Simulation summary

gallium adatom on graphene | r²SCAN+rVV10 | d_min(adatom–C) at the saddle point of the lowest-energy hopping path: 2.36 angstrom | height above the topmost atom of the clean surface at the saddle point of the lowest-barrier hop: 2.23 angstrom | Bader charge in the transition state (TS) of the easiest hop: 0.62 e | abs(ms) of the adatom from Hirshfeld partitioning, saddle point of the lowest-barrier hop: 0.00 Bohr magnetons